Calculated properties

Within DFT-r2SCAN, LaNi3Cu2 in P6/mmm is found to have a V/N of 14.4 Å³ per atom.

C₂₈H₂₀Cl₆FeN₄ in P-1 was studied in r2SCAN+rVV10, where its V/N equals 11.2 Å³ per atom.

Within r2SCAN+rVV10, KHf₂Te₄ in C2/m is found to have a V/N of 34.2 Å³ per atom.

MgAlB₄ in Immm was studied in DFT-r2SCAN, where its V/N equals 8.9 Å³ per atom.